Calculations on a neutral indium monovacancy (site 1 of 2) in defect chalcopyrite HgIn$_{2}$Te$_{4}$ (35-atom host supercell) with PBEsol yield a calculated largest energy gap near the Fermi level of 0.423 eV and a calculated highest occupied to lowest unoccupied eigenvalue gap of 0.000 eV. As measured, undoped HgIn2Te4 (defect chalcopyrite, I-4) has a band gap of 0.86 eV (298 K, structure assignment uncertain). Calculations on a neutral Ti-on-Zr antisite (site 2 of 3) in Zr3Ti5N4 (space group Amm2) (24-atom cell, from the pure elements) with PET-OMat-S (machine-learned potential) yield a formation energy of 0.0 eV. With LDA, we obtain for Li$_{3}$Sb (lithium antimonide) (space group Pm$\bar{3}$m) a DOS near E$_{F}$ (about ±0.2 eV) of 0.451 states/eV per atom. With PBE+D3, we obtain for a 2D sheet of BiSb$_{3}$Se$_{2}$Te$_{4}$ an E$_{vac}$ − E$_{CBM}$ of 4.4 eV. Calculations on a 2D sheet of 1T-chromium ditelluride (space group P$\bar{3}$m1) (1-layer slab) with r2SCAN+rVV10 (remark: doubtful: it includes the strain energy of another functional's geometry) yield a ΔE$_{f}$ of -0.2 eV/atom. With PBEsol, we obtain for Bi substituting for Sn (site 1 of 2) in Ag2Cu3NiSn2 (space group Amm2) (12.5% Bi) a cell parameter a of 4.368 Å, a lattice constant b of 5.596 Å, a cell length c of 10.05 Å, an average distance from the dopant site to its 12 nearest neighbors of 2.891 Å and an atomic volume change ΔΩ/Ω$_{0}$ of 1.563 %. Calculations on neutral hydrogen in an interstitial position in Hf$_{2}$Au (space group I4/mmm) (-0.75% biaxial strain in the (001) plane, 27-atom supercell) with PBEsol yield a DOS near E$_{F}$ (about ±0.4 eV) of 0.511 states/eV per atom. Calculations on neutral boron in an interstitial position in TiMo$_{2}$Si$_{6}$ (space group C222) (36-atom host supercell) with r2SCAN+SOC yield a DOS near E$_{F}$ (about ±0.4 eV) of 0.311 states/eV per atom. Calculations on the (110) surface plane of Ta$_{2}$W (space group P4/mmm) (film 9.2 angstroms in thickness) with PBE yield a specific surface energy of 2.6 J/m2. Calculations on Hf2Zr2CN3 (space group P-3m1) with PBE yield a DOS near E$_{F}$ (about ±0.4 eV) of 0.263 states/eV per atom. With PBE, we obtain for the (110) surface plane of YPtSb (yttrium platinum antimonide) (space group F$\bar{4}$3m) (film 4.6 angstroms in thickness) an E$_{vac}$ − E$_{CBM}$ of 3.3 eV. Calculations on the (100) surface plane of matlockite-type SrFCl (film 4.2 angstroms in thickness) with PBE yield an E$_{vac}$ − E$_{CBM}$ of 2.1 eV.